Calculated properties

Crystal; Space group; System; Functional; Remark; Result
MgZn₂Te₃(110) surface; C222₁, orthorhombic; t_film = 17.7 Å; r²SCAN; -; CBM depth below vacuum 3.62 eV
TiPdIn(101̄0) surface; P6₃/mmc, hexagonal; t_film = 12.0 Å; HSE06; -; calculated bandgap energy 0.00 eV
Lu8O8H3F5; R3m; -; PBEsol; -; "mean electronic dielectric constant ε∞ 3.994; static refractive index n(0) averaged over directions 1.998; birefringence n∥ − n⊥ relative to the optic axis -0.040"
Ni₃CuO; Pm3̄m, cubic; Ag on the Cu site (Ag_Cu), 1 out of 8; OFR2; -; near-Fermi-level density of states (DOS, window half-width ≈ 0.4 eV) 1.117 states/eV per atom
Ta₂Nb₂Pt₅; Immm, orthorhombic; -; PBEsol; -; E_form -0.52 eV per atom
Ba2Ag3PdZn4; C222; -; r²SCAN; -; "ρ 7.093 g/cm³; mean nearest-neighbour distance 2.784 Å; a 6.635 Å; unit-cell edge length b 10.07 Å; unit cell dimension c 6.769 Å; average distance from Ag to its 4 nearest neighbors 2.673 Å"
CaMg₃(101̄1) surface; P6₃/mmc, hexagonal; t_film = 11.8 Å; MS-PBEl; -; near-Fermi-level density of states (DOS, window half-width ≈ 0.2 eV) 0.627 states/eV per atom
YRh2Sn; P63/mmc; -; PBEsol; -; calculated bandgap energy 0.00 eV
WMo₉Ge₆; C2, monoclinic; Pb on the Mo site (Pb_Mo) (6-fold site), 1 out of 18; WC; doubtful: it includes the strain energy of another functional's geometry; substitution energy E_sub 4.37 eV
Mg₄Rh₂Ag₃; P3̄m1, trigonal; -; mBEEF; doubtful: it includes the strain energy of another functional's geometry; E_form -0.37 eV per atom
NbRu₂Pt; P4/mmm, tetragonal; Mo on the Nb site (Mo_Nb), 1 out of 8; r²SCAN; -; near-Fermi-level density of states (DOS, window half-width ≈ 0.4 eV) 0.699 states/eV per atom
Ni₂AlGe₃; C222₁, orthorhombic; -; HSEsol+SOC; -; near-Fermi-level density of states (DOS, window half-width ≈ 0.4 eV) 0.205 states/eV per atom
Sr3Ca5; R-3m; (11-20) surface, 6.0 Å film; PBEsol; -; surface energy γ 0.53 J m⁻²
Cs₂AuCdO; P1̄, triclinic; -; GAM; -; near-Fermi-level density of states (DOS, window half-width ≈ 0.4 eV) 0.204 states/eV per atom
Mg4Ag3Sn; R-3m; (11-20) surface, 4.7 Å film; LDA; -; E_vac − EF 3.80 eV
Ga₂Al₂AsSb₃; Cm, monoclinic; neutral Ga self-interstitial (Gaᵢ), 48-site supercell; r²SCAN; -; calculated HOMO-LUMO energy gap ΔEHL 0.000 eV
Au₈CuIn₂(001) surface; Immm, orthorhombic; t_film = 5.9 Å; HISS; doubtful: it includes the strain energy of another functional's geometry; surface energy γ 0.85 J m⁻²
Rb₄OBr₂(100) surface; I4/mmm, tetragonal; t_film = 10.8 Å; HSE03; -; VBM depth below vacuum 2.93 eV
Y₂Fe₃Al; R3̄m, rhombohedral; -; PBEsol; -; "near-Fermi-level density of states (DOS, window half-width ≈ 0.4 eV) 1.001 states/eV per atom; spin polarisation in the vicinity of the Fermi level -25.18 %; maximum spin magnetic moment on a single atom 1.575 Bohr magnetons"
CaCo2SiGe; I4mm; neutral Ge vacancy, 25-atom cell; PBEsol; -; near-Fermi-level density of states (DOS, window half-width ≈ 0.4 eV) 0.679 states/eV per atom
MgZrSn(100) surface; P4/nmm, tetragonal; t_film = 10.2 Å; r²SCAN; -; "mean nearest-neighbour distance 2.890 Å; geometric slab thickness excluding atomic radii 8.812 Å; min. internuclear distance 2.833 Å"
LaRuPdSi₂; I4̄m2, tetragonal; Y on the La site (Y_La), 1 out of 9; HSE06; -; near-Fermi-level density of states (DOS, window half-width ≈ 0.4 eV) 0.340 states/eV per atom
Lu₅Rh₃; P6₃/mcm, hexagonal; neutral Lu vacancy (V_Lu) (3-fold site), 32-site supercell; r²SCAN; -; "mean radial displacement of the defect's first coordination shell (positive outward) 0.216 Å; maximum atomic displacement in the host lattice 0.367 Å"
Mg2SiO4; Fd-3m; Sn substituting for Mg, 1 in 16; HSE06; -; substitution energy E_sub 6.94 eV
Ba₂YZrO₆; C2/m, monoclinic; neutral O vacancy (V_O) (5-fold site), 30-atom host supercell, chemical potentials taken from the elemental phases; r²SCAN; -; ΔEf -0.17 eV
Y₃Ir₂Ga₉; C2/m, monoclinic; In on the Ga site (In_Ga) (8-fold site), 1 out of 18; r²SCAN; -; near-Fermi-level density of states (DOS, window half-width ≈ 0.4 eV) 0.268 states/eV per atom
Co₃Cu₃Te₈; R3̄m, rhombohedral; neutral Cu on the Te site (Cu_Te) (next to 2 Co and 2 Cu), 28-site supercell; r²SCAN; -; "mean radial displacement of the defect's first coordination shell (positive outward) -0.013 Å; maximum atomic displacement in the host lattice 0.105 Å"
YFeGe₂; R3̄m, rhombohedral; neutral Y vacancy (V_Y), 32-site supercell; optB86b-vdW; "not the ground state; doubtful"; net μ_spin per cell 11.42 Bohr magnetons
Mo₂IrRh; Pmm2, orthorhombic; neutral Mo vacancy (V_Mo) (site 2 of 2), 32-site supercell; optPBE-vdW; -; near-Fermi-level density of states (DOS, window half-width ≈ 0.4 eV) 0.858 states/eV per atom
CaRuIrSi₂; I4̄m2, tetragonal; neutral Ca vacancy (V_Ca), 25-site supercell; PBEsol; -; near-Fermi-level density of states (DOS, window half-width ≈ 0.4 eV) 0.415 states/eV per atom
ScGaAl₂O₆(101̄0) surface; P3̄m1, trigonal; t_film = 5.4 Å; HSE06; -; CBM depth below vacuum 3.57 eV
InGaSSe; Cm; sheet, 1 layer; r2SCAN+D4; doubtful; CBM depth below vacuum 3.54 eV